DFT results

Within r2SCAN, Hf9Zr3N5F (P-1) (near configuration) is found to have a shortest F–F distance of 2.754 Å.

Within r2SCAN, Rb2Sr4Bi2O9F (Pmmm) (middle pair) is found to have a shortest F–F distance of 4.319 Å.